Calculated properties

| compound | space group | system | functional | remark | result |
|---|---|---|---|---|---|
| Si$_{3}$H$_{8}$* → SiH$_{3}$SiHSiH$_{3}$* + H* on Ni/Si-terminated NiSi(111) with 0.6 iPr-dad per nm² | - | 1.54 nm² cell, iPr-dad: 1,4-diisopropyl-1,4-diazabutadiene | optB88-vdW//rev-vdW-DF2 | the same calculation in rev-vdW-DF2 missed its lab check on clean surfaces' barriers; getting through the layer probably has a higher barrier; no saddle, as the path falls straight to the products | peak energy of the proposed pathway relative to the adsorbed products at infinite separation 1.45 eV; highest energy on the proposed pathway, relative to the vapour-phase reactant -0.64 eV |
| (0001)-oriented β-Si$_{3}$N$_{4}$ with surface concentrations of 6.0 × 10¹⁴ NH$_{2}$/cm² and 6.0 × 10¹⁴ NH/cm² | - | C atom (in a molecule with no bond to the surface; bonded to 3 H and C; one of 4 alike) of intact adsorbed Zr(NEtMe)4, coverage 0.67 per nm² | r²SCAN+rVV10 | - | C–H bond length 1.09 angstrom; C–C bond length 1.53 angstrom; Δz above the uppermost heavy atom of the adsorbate-free surface 2.9 angstrom |
| HfO$_{2}$ (hafnium oxide) | #29 | complex formed by a carbon dopant on an oxygen site and a tantalum dopant on a hafnium site ($\mathrm{C_{O}}$–$\mathrm{Ta_{Hf}}$), charge 0, spin 1/2, on the O site with 3 Hf at a mean 2.10 Å, about C1 symmetry, nucleus: O with 2 Hf at 2.05 to 2.16 Å and 1 Ta at 2.11 Å, 2.69 Å from the atom with the most spin | r²SCAN on HSE06 geometries | this charge is never the stable one; the electron may be partly the host's own; in a test radical the isotropic part was over 25% off the all-electron value | isotropic hyperfine parameter a for ¹⁷O -11.5 MHz; ¹⁷O dipolar hyperfine coupling T (A∥ = a$_{iso}$ + 2T) -6.91 MHz |
| intermetallic Al$_{3}$Zr | #139 | nitrogen atoms inserted at random interstitial positions, D023 structure, 5.8 per 100 lattice sites | GGA-PBEsol | the interstitials may not be on their most stable site | atomic RMSD from ideal lattice sites 0.05 angstrom; greatest principal strain in any simulation cell with respect to the perfect crystal of equal volume, uncertain by ≤2 points 0.4 %; average number of Al neighbors per interstitial atom 5; average number of Zr neighbors per interstitial atom 1 |
| α-cristobalite SiO$_{2}$(101) surface with 4.9 single silanol groups per nm² | - | band of the Si-O stretch of O bonded to Hf and Si (one mode per cell) at the reacting site after the step O-H* + HfCp2Me2 → O-Hf(C5H5)2Me* + CH4, 1.6 nm² cell | r²SCAN+rVV10 | not checked against measurements; the product may have lower forms | infrared band strength per cell for out-of-plane polarisation 330 km/mol |
| Rh(Me-amd)(CO)$_{2}$ + H$_{2}$S → RhH(Me-amd)(SH)(CO)$_{2}$ (oxidative addition, gas phase) | - | Me-amd: N,N'-dimethylacetamidinate | ωB97X-D3(BJ) | - | Hirshfeld stockholder charge of the first reactant's rhodium atom 0.22 e; second reactant's reacting S–H bond length 1.34 angstrom; Mayer bond order of the reacting S-H bond in the second reactant 0.99; q(S) (Hirshfeld, second reactant) -0.13 e |
| SiC | F-43m | interstitial F at the perfect screw dislocation, Burgers vector 1/2⟨110⟩, line along ⟨110⟩, core structure: glide set, reconstructed with a double period, one defect per 12.3 Å of line | r²SCAN | this method missed its lab check in Si | dislocation binding energy of the defect with charge +1, positive if attractive 6.20 eV |
| rutile-phase TiO$_{2}$ containing 4 Mg and 8 Sb in place of Ti atoms per 12 formula units | - | lowest arrangement found, stress-free, space group P42/mnm | HSE06 on r²SCAN+rVV10 geometries | not checked against measurements | calculated bandgap energy 3.25 eV |
| Ir(111) with fcc-site O at one-quarter-monolayer coverage in a (2×2) arrangement | - | band of the bend of CH bonded to two C and Pt (mixed with the rock of CH3 bonded to Pt; the 6th highest in wavenumber of 6 such; 3 modes per cell) at the reacting site after the step Pt(MeCp)Me3 → C9H15Pt* + H* (Pt(MeCp)Me3 dissociates at a C-H bond of the ring's methyl), 1.0 nm² cell | r²SCAN+rVV10 | the product may have lower forms | contrib. of named motion to band 65 % |
| glassy WO$_{3}$ | - | reaction W-O + NH3 → W-NH2 + H-O of one molecule with one W-O bond, at one 1.83 Å bond picked for a low product, with the attacked W bonded to 6 O, and the leaving O to 2 W at an angle of 112° to the bond | r²SCAN on r²SCAN+rVV10 geometries | barely checked against measurements; a learned potential made the glass; other bonds change too; its cells are open ones, with large voids; probably about 0.2 eV too low, to judge by coupled cluster on molecules; the search is unsure in glasses with a metal; the attacked bond doesn't fully break | ΔE‡ (relative to the separated gas molecule and glass) 0.19 eV; E$_{TS}$ − E(lowest state of the molecule beside the bond) 1.40 eV |
| gaseous Al(C5Me5)Me | - | name: methyl(pentamethylcyclopentadienyl)aluminium | binary-encounter-Bethe (BEB) theory on G0W0 levels//ωB97X-D3(BJ) | not checked against measurements | Maxwellian EII rate coefficient at kT_e = 2 eV 2.5e-15 m³/s; Maxwellian EII rate coefficient at kT_e = 3 eV 1.3e-14 m³/s; Maxwellian EII rate coefficient at kT_e = 5 eV 6e-14 m³/s; Maxwellian EII rate coefficient at kT_e = 10 eV 2.7e-13 m³/s |
| a-In–Ga–Zn–O with cation ratio In:Ga:Zn = 1:3:2 | - | O atom (bonded to 1 In and 2 Ga; 2.53 Å from the defect) at an O vacancy (charge +2; the missing O was bonded to 1 In, 2 Ga and 1 Zn; nearest metals In at 2.0 Å, Ga at 2.3 Å, Zn at 2.4 Å, Ga at 2.4 Å and In at 2.7 Å) | r²SCAN | such values missed their lab check; a learned potential made the glass; includes a lasting rearrangement of the glass | NQCC C_Q for ¹⁷O 4.18 MHz; η (EFG) 0.09 |
| vacancy on the Si site near the SiO$_{2}$-on-4H-SiC(1$\bar{1}$00) interface | - | 5.6 Å into the 4H-SiC from interface 2, at a site bonded to 4 C, Fermi level at the VBM of 4H-SiC, against Si | HSE | one site in one model; not checked against measurements | defect formation energy in charge state -1 9.45 eV; defect formation energy in charge state -2 11.93 eV; defect formation energy in charge state -3 14.77 eV; defect formation energy in charge state -4 18.13 eV |
| bare Si(001)-2×1 | - | band of the wag of BH2 bonded to two Ge (one mode per cell) at the reacting site after the step BH3(g) → BH2* + H* (at the two atoms of one dimer (bare Ge and bare Ge)), 2.4 nm² cell | r²SCAN+rVV10 | not checked against measurements; the product may have lower forms | infrared band strength per cell for out-of-plane polarisation 1.5 km/mol |
| single Al atom adsorbed at the B step edge (triangular microfacet) of Hf(0001) | - | - | transition-state theory on r²SCAN+rVV10 with PBEsol's prefactor | this method missed its lab check on barriers; the slab's magnetism may be an artefact | rate constant k(25 °C) per path for descent of the step by hopping 4.4e-05 s⁻¹; rate constant k(100 °C) per path for descent of the step by hopping 0.11 s⁻¹; rate constant k(250 °C) per path for descent of the step by hopping 870 s⁻¹; rate constant k(400 °C) per path for descent of the step by hopping 120000 s⁻¹ |
| reaction SiH3N(CH3)2* → N(CH3)2* + SiH3* on Co/Si-terminated CoSi(100) precovered with 3.4 N(CH3)2 per nm² | - | 1.17 nm² cell | harmonic transition-state theory on r²SCAN+rVV10//rev-vdW-DF2 | the same calculation in rev-vdW-DF2 missed its lab check on clean surfaces' barriers; the barrier may be too high, as the path starts above the reactants' lowest state; the slab's lower magnetic state isn't used; may be too fast, as any rise to the separated fragments isn't counted | log10 of the reactive sticking coefficient at 300 °C, neglecting site blocking by the layer -7.0 |